A15 IrNb$_3$, niobium-site bismuth (Bi$_{\mathrm{Nb}}$), substituted fraction x = 1/24
functional: GGA-PBEsol
DOS near E$_F$ (about ±0.4 eV): 0.752 states/eV per atom